{"compound": "YSc4GaN6", "space_group": "Cmmm", "method": "r2SCAN meta-GGA", "directionally averaged hole effective mass (harmonic mean) [m_e]": 0.366}
{"compound": "WNbTe₄", "space_group": "P-6m2", "method": "DFT-LDA", "remark": "doubtful", "DOS within ~0.4 eV of EF [states/eV per atom]": 0.472}
{"compound": "Au₂Na", "space_group": "I4₁/amd", "system": "with -0.5% equibiaxial strain applied parallel to (001)", "method": "revPBE", "DOS within ~0.4 eV of EF [states/eV per atom]": 0.270}
{"compound": "GaInSe₂", "space_group": "I4/mcm", "method": "DFT (PBEsol)", "theoretical electronic band gap [eV]": 0.0}
{"compound": "HfZrO4", "space_group": "P21/m", "system": "(010) surface, 5.4 Å film", "method": "HSE06 hybrid DFT", "remark": "doubtful: the cell's symmetry or starting geometry may have kept it from a lower structure", "ionization potential [eV]": 6.1}
{"compound": "Al₂NP", "space_group": "P3m1", "system": "neutral phosphorus interstitial, biaxially strained by -2% in the (0001) plane (ordered-cell indices), supercell of 36 atoms, chemical potentials of the pure elements", "method": "r2SCAN meta-GGA", "remark": "doubtful: it includes the strain energy of another functional's geometry", "defect formation enthalpy ΔHf [eV]": 2.5}
{"compound": "K", "space_group": "Im-3m", "system": "(001) surface, 13.0 Å film", "method": "WC", "remark": "doubtful: it includes the strain energy of another functional's geometry", "surface energy per unit area [J/m2]": 0.1, "expt.": "K (Im-3m): mean surface energy = 0.12 J/m²"}
{"compound": "CuO", "space_group": "P42/mmc", "system": "(101) surface, 5.0 Å film", "method": "BLYP", "vacuum work function [eV]": 5.5, "expt.": "CuO (tenorite, C2/c): work function = 5.3 eV"}
{"compound": "SnInAg", "space_group": "P3m1", "method": "DFT (PBE)", "atomic volume [Å^3/atom]": 24}
{"compound": "Mo₆C₅(110) slab", "space_group": "C2/m", "system": "8.8 Å slab", "method": "r2SCAN meta-GGA", "vacuum work function [eV]": 4.0}
{"compound": "InGa3AlPAs4", "space_group": "Cm", "method": "DFT (PBEsol)", "heat of formation [eV atom⁻¹]": -0.3}
{"compound": "Ga₄InN₅", "space_group": "I-4", "system": "neutral gallium interstitial, 30 atoms per supercell, pure elements as reference", "method": "SCAN", "remark": "doubtful: it includes the strain energy of another functional's geometry", "defect formation enthalpy ΔHf [eV]": 7.3}